When the gas-phase protolysis Sc(Me-amd)Cp2 + N2H4 → Sc(NH2NH)Cp2 + HMe-amd (HMe-amd: N,N'-dimethylacetamidine, Me-amd: N,N'-dimethylacetamidinate) is calculated with transition-state theory with Eckart tunneling on ωB97M-V//ωB97X-D3(BJ) (remark: this method missed its lab check on rates; overstated, as the saddle lies below the reactants), the log10 of the high-pressure-limit rate constant (cm³ molecule⁻¹ s⁻¹) at 100 °C is -18.3, the log10 of the high-pressure-limit rate constant (cm³ molecule⁻¹ s⁻¹) at 200 °C is -16.2, the log10 of the high-pressure-limit rate constant (cm³ molecule⁻¹ s⁻¹) at 300 °C is -15.6 and the log10 of the high-pressure-limit rate constant (cm³ molecule⁻¹ s⁻¹) at 400 °C is -15.5.

We ran PBEsol ΔSCF on r²SCAN+rVV10 geometries on an N atom (in C2H8NOSn; bonded to H, 2 C and Sn; donating an H bond to O) of the adsorbed product of the step (O)2Sn(NMe2)2* + H2O → (O)2Sn(NMe2)(OH)* + HNMe2 (earlier: Sn(NMe2)4 binds at O-H and loses NMe2 as HNMe2, then the grafted group loses NMe2 as HNMe2 to another O-H) on hydroxylated rutile SnO2(110), with 4.7 terminal OH and 4.7 bridging OH per nm² (coverage 0.78 per nm²) (remark: its lab check passed, but had no case like this; one NMe2 had taken a further hydrogen beforehand, which the equation doesn't show; the product may have lower forms) and found that its N 1s core-level binding energy (CLBE, from the surface's pre-adsorption vacuum level, aligned to one measured peak) is 405.59 eV.

We ran LAK ΔSCF on r²SCAN geometries on an O atom (neighbours Zn at 2.01 Å (which has 4 O), In at 2.15 Å (6 O), In at 2.16 Å (6 O), In at 2.18 Å (5 O); 2.27 Å from the defect) at an O vacancy holding one H (charge +1; as H on metal; the missing O was bonded to 3 In and 1 Zn; nearest metals In at 2.0 Å, Zn at 2.0 Å, In at 2.3 Å, In at 2.4 Å and Ga at 3.2 Å) in amorphous In-Ga-Zn-O (In:Ga:Zn = 2:1:1) (remark: not checked against measurements; a learned potential made the glass; without the cell's charged background, about 0.2 eV higher per unit of positive charge) and found that its oxygen 1s core-level binding energy minus its mean value in the film without defects is -0.31 eV.

When aqueous [Ti(C2O4)(H2O)4]⁺ (octahedral, doublet, ligand bound by 2 carboxyl O; ligand, in any protonation state: oxalate) is calculated with ωB97M-V/SMD//B3LYP-D4 with no outer waters, the minimum Wiberg bond order between Ti and a carboxyl O of the ligand is 0.49, the highest WBI among the bonds from Ti to the ligand's carboxyl O atoms is 0.56, the lowest Wiberg index between titanium and an aqua ligand is 0.35 and the maximum Ti–OH₂ Wiberg bond index is 0.39.

We ran HISS on tungsten on the hafnium site near the a-HfO2/1L-WS2 interface (5.7 Å from interface 1 in a-HfO2, coordinated by 6 O) (remark: one site in one model; one charge is only metastable; the same calculation in HSE06 missed its lab check) and found that its trap energy above the valence band of 1L WS2, +1/0 transition is 2.33 eV.

When a Ga atom (bonded to 3 C, and to O of the surface) of intact adsorbed GaMe3 on AlN(10-10) with 1 ML of OH on Al and 1 ML of H on N (1 ML = one per top-layer atom of that element) (coverage = 1.08/nm2) is calculated with PBEsol ΔSCF on r²SCAN+rVV10 geometries (remark: its lab check passed, but had no case like this; the surface is metastable, as it has a lower form; its calibration, in a metal, may not carry over), the Ga 2p3/2 core-level binding energy (CLBE, from the surface's pre-adsorption vacuum level, aligned to one measured peak) is 1120.86 eV.

We ran PBEsol on HSE06 geometries on the scandium–tungsten complex (ScHf–WHf) in monoclinic HfO2 (P21/c) (charge 0, spin 1/2, about C1 symmetry, nucleus: Hf with 7 O at 2.04 to 2.29 Å, 3.39 Å from the atom with the most spin) (remark: hardly checked against measurements for such a metal; the isotropic part lacks core polarization) and found that its ¹⁷⁷Hf Fermi contact hyperfine interaction is 6.11 MHz and its ¹⁷⁷Hf anisotropic hyperfine parameter b (A∥ = a + 2b) is 0.90 MHz.

We ran LAK on r²SCAN geometries on an O atom (bonded to 2 Ga and 1 Zn; 3.20 Å from the defect) at an O vacancy (charge 0; the missing O was bonded to 2 Ga and 1 Zn; nearest metals Ga at 1.6 Å, Zn at 1.7 Å, Ga at 2.8 Å, Zn at 3.0 Å and Ga at 3.2 Å) in amorphous Ga-Zn oxide (Ga:Zn = 1:1) (remark: such values missed their lab check; a learned potential made the glass) and found that its ¹⁷O NMR quadrupolar coupling parameter C_Q is 5.03 MHz.

When the vacancy–oxygen complex (V_Si–O_i) in 4H-SiC (hexagonal Si site, spin moment 1 μB in charge state +1 and 0 μB in charge state 0) is calculated with HSE06 (remark: the same atoms are lower as another defect; the spin is unsure; may be a broken-symmetry spin state; such energies were too low in their lab check), the classical (Franck-Condon) emission energy for radiative electron capture at charge +1 is 1.41 eV, the vertical photoionization energy for electron emission from charge state 0 is 2.96 eV, the photon energy of vertical emission on hole capture at charge 0, if radiative is 0.18 eV and the vertical hole photoionization energy of the defect in charge state +1 is 1.73 eV.

We ran r²SCAN+rVV10 with PBEsol's Born charges and ε∞ on rock-salt (B1) MgO in which 4 Mg are replaced by B and 2 Mg are removed, per 16 formula units (lowest-energy configuration found, relaxed at zero stress, space group Cm, pseudocubic axes a ≤ b ≤ c, single domain, clamped, 0 K) (remark: not checked against measurements; the rock-salt cell is partly reconstructed; r2SCAN+rVV10 misses the rise in permittivity seen in real (Be,Mg)O films) and found that its effective k value along c over ±1 MV/cm is 7.61, its induced dipole moment per unit volume along c in a 1 MV/cm field is 0.59 μC/cm2 and its dielectric energy density at an applied field of 1 MV/cm in the c direction is 0.29 J/cm³.

We ran DD-PBE0 on HSE06 geometries on the silicon–zinc complex (SiAl–ZnAl) in α-Al2O3 (R-3c) (charge -1, spin 1/2, about C1 symmetry, nucleus: Zn with 6 O at 1.92 to 2.20 Å, part of the defect, 3.48 Å from the atom with the most spin) (remark: this charge is never the stable one; the isotropic part lacks core polarization) and found that its ⁶⁷Zn Fermi contact parameter a is 5.52 MHz and its ⁶⁷Zn anisotropic hyperfine constant b (A∥ = a + 2b) is 0.25 MHz.

We ran LAK ΔSCF on r²SCAN geometries on an O atom (neighbours Ga at 1.79 Å (which has 4 O), In at 2.06 Å (4 O), Zn at 2.08 Å (5 O); 3.28 Å from the defect) at an O vacancy holding one H (charge -1; as H on metal; the missing O was bonded to 3 In and 1 Ga; nearest metals Ga at 1.6 Å, In at 1.8 Å, In at 2.3 Å, In at 2.7 Å and In at 3.4 Å) in amorphous In-Ga-Zn-O (In:Ga:Zn = 3:1:1) (remark: not checked against measurements; a learned potential made the glass; metals trap two of the electrons, and in HSE06 such forms are almost never as stable as charge +1; without the cell's charged background, about 0.2 eV higher per unit of positive charge) and found that its oxygen 1s core-level binding energy minus its mean value in the film without defects is -0.09 eV.

We ran r²SCAN with half a core hole on an O atom (neighbours Ga at 1.83 Å (which has 4 O), Zn at 2.04 Å (4 O), Zn at 2.08 Å (4 O), Zn at 2.23 Å (5 O); 3.88 Å from the defect) at an O vacancy (charge +2; the missing O was bonded to 4 Zn; nearest metals Zn at 1.6 Å, Zn at 1.9 Å, Zn at 2.2 Å, Zn at 2.5 Å and Zn at 3.1 Å) in Ga-Zn-O in the amorphous phase (Ga:Zn at. ratio 1:5) (spectral broadening 1 eV, measured ZnO peak used as the energy calibration standard) (remark: not checked against measurements; a learned potential made the glass; includes a lasting rearrangement of the glass) and found that its O K-edge XAS peak cross-section (1st of 4 peaks) is 1.15 Mb, its O K-edge XAS peak cross-section (peak 2 of 4) is 1.03 Mb, its O K-edge absorption cross section at the 3rd of 4 peaks is 0.80 Mb and its absolute height of the 4th of 4 oxygen K-edge XAS peaks is 0.71 Mb.

We ran r²SCAN+rVV10 on GaMe3 adsorbed on GaN(0001), with three Cl for every four top Ga atoms (coverage 0.95 per nm², reacted: split into GaC2H6Cl (with Cl from the surface, unbound) and CH3 (on Ga), 1 Ga-C bond opened) (remark: not checked against measurements; the slab has an unscreened polarization field; other products may be lower) and found that its energy change on reactive adsorption of the gas-phase molecule (negative if exothermic) is -0.85 eV.

When a periodic (101) heterostructure of rutile-structured TiO2 and ZrO2 (3/1 cation-layer sequence, stress-free, sp. gr. P21/c, ideal rutile axis convention) is calculated with r²SCAN+rVV10 (remark: not checked against measurements; the rutile cell can't hold a distortion that may lower it), the a-axis length is 4.641 Å, the unit cell parameter b is 4.660 Å, the c-axis length is 3.033 Å, the V_cell/Z is 32.80 Å^3 and the maximum deviation of the cell angles from 90° is 0.2 deg.

When the reaction La* + 3 F* + CF3COOH(g) → La vacancy + LaF2(CF3COO)(g) + HF(g) at a top La atom (originally bonded to 9 F) on LaF3(0001) (periodic surface cell, 1.33 nm² in area) is calculated with HSE06-D3(BJ)//r²SCAN+rVV10 (remark: r2SCAN+rVV10 missed its lab check on which materials etch), the overall reaction energy per atom removed is 5.58 eV.